Computed values

compound, space group, case, functional, length of the most stretched Ir–N bond at 0% tensile strain [angstrom], length of the most stretched Ir–N bond at 1% tensile strain [angstrom], length of the most stretched Ir–N bond at 1.75% tensile strain [angstrom], length of the most stretched Ir–N bond at 2.5% tensile strain [angstrom], length of the most stretched Ir–N bond at 5% tensile strain [angstrom], length of the most stretched Ir–N bond at 7.5% tensile strain [angstrom]
TiN, Fm-3m, "ordered alloy with Ir on 1 of 8 Ti sites, neutral Ti7IrN8 cell of symmetry Fm-3m, in tension along [100], other stresses relaxed", r2SCAN meta-GGA, 2.174, 2.211, 2.257, 2.313, 2.456, 2.573